At the HSE06 level, BaCaZnTe3 [Cmcm] (+6.75% shear strain between [001] and [100]) shows a calculated VBM–CBM gap of 1.99 eV. According to OFR2, ScRuZn2 [No. 139] (on the lattice of YRuZn2) has a calculated VBM–CBM gap of 0.00 eV. At the HSE06 level, CsRbS [No. 131] shows a calculated VBM–CBM gap of 2.69 eV. According to HISS+SOC, NaLi2BiBr6 [No. 148] has a calculated VBM–CBM gap of 3.52 eV. At the Hartree-Fock level, zirconium molybdate [No. 31] (+1% uniaxial strain along [010]) shows a calculated VBM–CBM gap of 12.97 eV. At the PBEsol level, La2Rh6BC [No. 225] shows a calculated VBM–CBM gap of 0.00 eV. According to AM05, YTiPt [P4/nmm] (on the lattice of YScPt) has a calculated VBM–CBM gap of 0.00 eV. At the HSE06 level, BaPtZn3 [No. 107] shows a calculated VBM–CBM gap of 0.00 eV. At the PBEsol+DMFT level, Mn3Fe2NiAl6 [No. 65] shows a calculated VBM–CBM gap of 0.00 eV. According to r²SCAN, BaTa2As2O11 [No. 166] (-1.2% biaxial strain in the (11-20) plane) has a calculated VBM–CBM gap of 3.32 eV. According to PBEsol, Ba3La3YO9 [No. 146] has a calculated VBM–CBM gap of 2.97 eV. At the HSE03 level, Ti2TaAlC2 [No. 156] shows a calculated VBM–CBM gap of 0.00 eV. According to PBEsol, Sr2Nb2S7 [No. 36] has a calculated VBM–CBM gap of 0.30 eV. At the rSCAN level, Co3Si [No. 194] (+3% biaxial strain in the (10-10) plane, other dimensions held) shows a calculated VBM–CBM gap of 0.00 eV. In the lab, unstrained Co3Si (phase not stated) shows a band gap of 0 eV (metallic, no gap). At the HSE06 level, MgLu2RhO6 [No. 148] (remark: doubtful) shows a calculated VBM–CBM gap of 1.60 eV. At the PBEsol level, Ca2PtAuP2 [No. 187] (+1.5% biaxial strain in the (001) plane) shows a calculated VBM–CBM gap of 0.00 eV. According to r2SCAN+SOC, ZrNbSb [I4/mmm] has a calculated VBM–CBM gap of 0.00 eV. According to HSE12s, 1T-titanium disulfide has a calculated VBM–CBM gap of 0.69 eV. In the lab, it shows an optical gap of 0.7 eV (C6, 298 K, Ti1+xS2, x near 0). According to rVV10, Sc2GeS4 [R-3m] has a calculated VBM–CBM gap of 0.00 eV. At the DD-r2SCANH level, Sn2S3Se [No. 164] shows a calculated VBM–CBM gap of 2.25 eV. According to r²SCAN, Au2NiIn [No. 139] has a calculated VBM–CBM gap of 0.00 eV. According to MVS, Na2SrPbI6 [No. 146] has a calculated VBM–CBM gap of 4.18 eV. At the r²SCAN level, Ba3As2O8 [R-3m] (on the lattice of Ba3V2O8) (remark: doubtful: two programs disagree under PBEsol) shows a calculated VBM–CBM gap of 5.14 eV. At the HSEsol level, YIn3O6 [No. 146] shows a calculated VBM–CBM gap of 3.63 eV. According to optB86b-vdW, YCuSnSe2S [No. 9] (+2.4% biaxial strain in the (100) plane, other dimensions held) has a calculated VBM–CBM gap of 1.23 eV. According to HSE06, AlGaPBi [No. 9] has a calculated VBM–CBM gap of 1.15 eV. At the HSE06 level, AlIn3P2AsSb [P1] shows a calculated VBM–CBM gap of 1.20 eV. At the HSE06 level, Zr4CdSiC2 [No. 187] shows a calculated VBM–CBM gap of 0.00 eV. At the HSE06 level, BaSr2Ca2Mg [No. 119] shows a calculated VBM–CBM gap of 0.00 eV. At the PBEsol level, Ni10SiGe [P-1] shows a calculated VBM–CBM gap of 0.00 eV. At the PBEsol level, CaNi2Ga [No. 166] shows a calculated VBM–CBM gap of 0.00 eV. At the HSE06 level, Li2AgSO4F [No. 111] shows a calculated VBM–CBM gap of 3.89 eV.